We ran LAK on Bi2 Pd3 Se2 (space group C2/m) and found that its density of states within about 0.4 eV of the Fermi level is 0.298 states/eV per atom.